First-principles data

1. cubic Rh3Bi3O11 (Pn-3, No. 201), (111) slab: DFT-r2SCAN E_vac − EF 5.17 eV
2. orthorhombic HgRa (Cmcm, No. 63), (010) slab: DFT-r2SCAN E_vac − EF 2.32 eV
3. orthorhombic YGe3 (Cmcm, No. 63), (150) slab: DFT (LDA) E_vac − EF 4.03 eV
4. CuTe3 (Im-3m), (110) surface: r2SCAN+rVV10 E_vac − EF 4.67 eV